First-principles data

DFT (r2SCAN) predicts that TaAsTe in #71 has a mean atomic volume of 21.2 Å^3/atom.